{"formula": "SnGeSi2O8", "sg": "#1", "case": "+1.5% uniaxial strain along [001], other dimensions held", "xc": "GLLB-SC", "remark": "doubtful", "orientationally averaged effective hole mass (harmonic average) [m0]": 3.343}
{"formula": "MgCdGa2Al2O8", "sg": "#44", "case": "-1% uniaxial strain along [100]", "xc": "r²SCAN", "orientationally averaged effective hole mass (harmonic average) [m0]": 1.698, "strain-induced change in total energy [meV/atom]": 0.749, "uniaxial stress (tension positive) [GPa]": -2.184}
{"formula": "mullite-type Bi2Al4O9", "case": "-2% biaxial strain in the (001) plane", "xc": "PBEsol", "orientationally averaged effective hole mass (harmonic average) [m0]": 1.886, "strain-induced change in total energy [meV/atom]": 7.892, "⟨σ∥⟩ (tension positive) [GPa]": -5.061}
{"formula": "MgSiO3", "sg": "#60", "case": "-3% biaxial strain in the (010) plane", "xc": "LDA", "orientationally averaged effective hole mass (harmonic average) [m0]": 2.362, "strain-induced change in total energy [meV/atom]": 14.58, "⟨σ∥⟩ (tension positive) [GPa]": -7.380}